First-principles data

Formula & Symmetry & System & Method & WF [eV] \\
\hline
HoIn3(1 1 1) surface & Pm-3m & - & r2SCAN meta-GGA & 4.03 \\
Hf3ZrO(2 -1 1) surface & P-1 & - & r2SCAN meta-GGA & 3.42 \\
Cu6Ag(0 1 7) surface & Immm & - & r2SCAN meta-GGA & 4.77 \\
HfNi2Al5 & I4/mmm & (116) surface, no spin & r2SCAN+rVV10 & 4.32 \\
MnPd4(3 1 0) surface & I4/m & - & r2SCAN meta-GGA & 4.76 \\
Hf5N4(0001) surface & R-3m & - & r2SCAN meta-GGA & 4.57 \\
BiNiTe & P213 & (210) surface, no spin & r2SCAN+rVV10 & 4.51 \\
BaCdBi2 & I4/mmm & (105) surface & r2SCAN+rVV10 & 3.54 \\
PdSnSe(1 1 0) surface & P2_13 & - & r2SCAN meta-GGA & 5.10 \\
Sr2Au3Bi(1 1 0) surface & Pmmn & - & r2SCAN meta-GGA & 3.43 \\
Y5SiTe4(1 1 0) surface & I4/m & - & r2SCAN+rVV10 & 2.98 \\
CoRu3(0001) surface & P6_3/mmc & no spin & DFT-LDA & 5.43 \\
Ca3Sn5(1 1 1) surface & Cmcm & - & r2SCAN meta-GGA & 3.30 \\
Y2CTe(10-10) surface & P6_3/mmc & - & r2SCAN meta-GGA & 3.95 \\
Mo3Al8(3 1 -2) surface & C2/m & - & r2SCAN meta-GGA & 4.55 \\
Ta6CN(0001) surface & P-31c & - & r2SCAN meta-GGA & 4.68 \\
Sc2NiAs & P21/m & (001) surface, no spin & DFT (PBEsol) & 2.70 \\
Pd3AgBi & P21/m & (11-3) surface & DFT (PBEsol) & 4.66 \\
FeAlSi(1 1 0) surface & I4mm & - & r2SCAN meta-GGA & 4.32 \\
antiperovskite Ce3AlN(1 1 1) surface & - & - & r2SCAN meta-GGA & 3.24 \\
ThNbSi3(0001) surface & P6_3/mmc & - & r2SCAN meta-GGA & 3.31 \\
HoRh2Ge2(0 0 1) surface & I4/mmm & - & r2SCAN meta-GGA & 2.77 \\
molybdenum triboride (MoB3) & R-3m & (10-11) slab & r2SCAN meta-GGA & 5.86 \\
AcHf2N3(1 0 5) surface & Immm & - & r2SCAN meta-GGA & 2.46 \\
NiRhGe(1 0 1) surface & Pnma & no spin & r2SCAN+rVV10 & 4.91 \\
La3RhPd & P21/c & (10-2) surface & r2SCAN meta-GGA & 2.47 \\
ZrPdSb(0 1 3) surface & Pnma & - & r2SCAN meta-GGA & 3.99 \\
Hf5N2(1 1 2) surface & C2/c & - & r2SCAN meta-GGA & 3.95 \\
NbMo6(02-21) surface & R-3m & - & r2SCAN meta-GGA & 3.90 \\
Gd3InN(2 1 0) surface & Pm-3m & - & r2SCAN meta-GGA & 3.10 \\
TiCo4Al3(11-20) surface & R-3m & - & r2SCAN meta-GGA & 4.73 \\
Fe2Ir(1 0 3) surface & I4/mmm & - & r2SCAN meta-GGA & 4.98 \\